DFT results

Calculations on In$_3$Ga$_2$AlSb$_6$ (P3m1) (P3m1 order with 25% unlike pairs) with MACE-MPA-0 (machine-learned potential) yield a Voigt–Reuss–Hill shear modulus of 20.71 GPa, an E$_{VRH}$ of 53.76 GPa, a c$_{11}$ of 77.32 GPa, a c$_{12}$ of 29.78 GPa, a c$_{13}$ of 25.01 GPa and a c$_{33}$ of 85.43 GPa. Calculations on Sn3Ge2Pb (P3m1) with PET-OMat-S (machine-learned potential) yield a Voigt–Reuss–Hill shear modulus of 16.24 GPa, an E$_{VRH}$ of 42.38 GPa, a c$_{11}$ of 57.73 GPa, a c$_{12}$ of 25.95 GPa, a c$_{13}$ of 23.45 GPa and a c$_{33}$ of 65.18 GPa. Calculations on Sc$_2$GaAlO$_6$ (R3) with MACE-MPA-0+D3(BJ) (machine-learned potential) yield a Voigt–Reuss–Hill shear modulus of 86.84 GPa, an E$_{VRH}$ of 226.7 GPa, a c$_{11}$ of 334.0 GPa, a c$_{12}$ of 157.3 GPa, a c$_{13}$ of 117.6 GPa and a c$_{33}$ of 301.0 GPa. With SevenNet-0 (machine-learned potential), we obtain for HfZr4S10 (I4/m) a Voigt–Reuss–Hill shear modulus of 27.45 GPa, an E$_{VRH}$ of 76.87 GPa, a c$_{11}$ of 188.8 GPa, a c$_{12}$ of 105.5 GPa, a c$_{13}$ of 91.17 GPa and a c$_{33}$ of 203.7 GPa.